Ni6Ag2SnPb11 [Pm] / LDA (remark: doubtful: it includes the strain energy of another functional's geometry) / formation energy from the elements 0.18 eV/atom
orthorhombic Nb8Mo6FeNi [Fmmm], under 3 GPa / r2SCAN / lattice parameter a 6.390 Å / unit cell dimension b 8.944 Å / c lattice constant 17.82 Å / mass per unit volume 9.350 g cm⁻³ / average distance from each atom to its closest neighbor 2.701 Å / minimum first-shell distance around Ni 2.708 Å
orthorhombic ZrNiSi3 [Cmmm], under 12 GPa / r2SCAN / lattice parameter a 3.795 Å / unit cell dimension b 19.95 Å / c lattice constant 3.691 Å / mass per unit volume 5.567 g cm⁻³ / average distance from each atom to its closest neighbor 2.283 Å / minimum first-shell distance around Si 2.125 Å
Pb2CdSSe2 [I4mm], -1.6% biaxial strain in the (001) plane / PET-MAD-S 1.6 (machine-learned potential) / E_strained − E_unstrained 5.137 meV/atom / mean biaxial stress (tension positive) -2.019 GPa
CrZn3 [I4/mmm] / HISS / near-Fermi-level density of states (DOS, window half-width ≈ 0.2 eV) 0.313 states/eV per atom / degree of spin polarisation around E_F -9.61 % / largest single-site spin moment (m_max) 4.058 Bohr magnetons
Li4CoN2 [Immm] / PBEsol+DMFT / largest long-lived d-shell local moment in the paramagnetic state 2.756 Bohr magnetons / highest instantaneous on-site magnetic moment of the d electrons 2.854 Bohr magnetons
monoclinic Hf2NbSnS8 [P2/m], +2% [001] uniaxial strain / HSE06+D3(BJ) / V/N 20.8 A^3/atom
rhombohedral Fe7Re6 [R-3m] / PBEsol / net magnetic moment μ 0.45 Bohr magnetons per atom
hexagonal SmAgPb [P6_3mc] / TM / net magnetic moment μ 1.91 Bohr magnetons per atom
tetragonal Mn2V3Pt2Ni3 [P4/mmm] / PBEsol / bulk elastic modulus 191 GPa
hexagonal Y6NiGe2 [P-62m], (10-10) plane strained biaxially by +2% / LDA / near-Fermi-level density of states (DOS, window half-width ≈ 0.2 eV) 1.391 states/eV per atom
tetragonal MgCdCo2Ni2In2 [P-4m2], under 6 GPa / MS-PBEl / calculated band-gap energy 0.00 eV
Co2B [I4/mcm], -1% uniaxial strain along [110] / HSE06 (remark: doubtful: the cell isn't fully relaxed) / net magnetic moment μ 0.97 Bohr magnetons per atom; vs experiment: unstrained Co2B (Al2Cu type, I4/mcm): saturation moment per atom = 0.507 μB (bulk magnetic measurements)
orthorhombic SbNiO3 [Pnma] / r2SCAN (remark: not the ground state) / near-Fermi-level density of states (DOS, window half-width ≈ 0.4 eV) 0.271 states/eV per atom / degree of spin polarisation around E_F -6.55 % / largest single-site spin moment (m_max) 1.645 Bohr magnetons
monoclinic Sr2CoN2O8 [C2/m], under 2 GPa / r2SCAN / net magnetic moment μ 0.23 Bohr magnetons per atom
Zr2S3Se [Fmm2], at 8 GPa / OFR2 / calculated band-gap energy 0.00 eV
rhombohedral Cd5Hg3Se6Te2 [R3m] / Stillinger-Weber (force field) / isotropic shear modulus μ (Hill approximation) 22.46 GPa / Young's modulus (Voigt–Reuss–Hill average) 58.45 GPa / elastic modulus C11 80.34 GPa / elastic modulus C12 33.77 GPa / elastic modulus C13 31.68 GPa / elastic modulus C33 85.87 GPa
C8H9NS [P-1] / r2SCAN+D3(BJ) / formation energy from the elements -0.10 eV/atom
La2SiO5 [C2/c], -3% biaxial strain in the (001) plane / PBEsol (remark: doubtful) / m_h* (harmonic average over directions) 2.607 m_e
hexagonal ordered Si0.5Ge0.5 [P-6m2], (10-10) plane strained biaxially by +1.5% / GLLB-SC / m_h* (harmonic average over directions) 0.185 m_e
RuGe [P63/mmc], started as wurtzite / CHGNet 0.3.0 (machine-learned potential) / V/N 19.0 A^3/atom
MoRu4Cu [I422] / HSE06 / near-Fermi-level density of states (DOS, window half-width ≈ 0.2 eV) 0.907 states/eV per atom
rhombohedral TlCrF6 [R-3], (0001) plane strained biaxially by +1.5% / SOGGA11-X / net magnetic moment μ 0.38 Bohr magnetons per atom
tetragonal Y2PtZn [P4/mmm] / PBEsol / bulk elastic modulus 87 GPa